First-principles data

transition-state theory on rev-vdW-DF2//r²SCAN+rVV10 predicts that the reaction [C3H8Si]H* + RuO4 → [C3H8Si]ORuO2(OH)* at a full inhibitor layer of (dimethylamino)trimethylsilane (bound by SiMe3(NMe2) + H* → SiC3H9* + C2H7N; 2.8 per nm²) on OH-terminated amorphous SiO$_2$ (4.1 OH nm⁻²) (lateral cell area 1.45 nm², under 10 Pa of gas) (remark: not checked against measurements; an unconfirmed saddle; one patch of a glass that a learned potential made; the slab has a lower form; with estimated vibrations) has a Arrhenius activation energy of the reaction from the adsorbed state (250 °C) of 0.95 eV, a log10 of the rate constant of the reaction from the adsorbed state in s⁻¹ (250 °C) of 2.8, a log10 of the reverse rate constant in s⁻¹ (250 °C) of 0.9 and a log10 of the forward rate per site in s⁻¹, ignoring the reverse reaction (250 °C) of -7.6.
RPBE//r²SCAN+rVV10 predicts that the removal of one surface atom as ZnBr2(g) on rearranged form of amorphous InGaZnO4 with OH, after replacing 5.2 OH per nm² by Br (1.16 nm² cell) (remark: not checked against measurements; a rebuilt layer, which a real surface needn't reach; an upper bound; one patch of a glass that a learned potential made) has a removal energy (at the easiest site found, with any ligands taken from the surface) of 0.54 eV.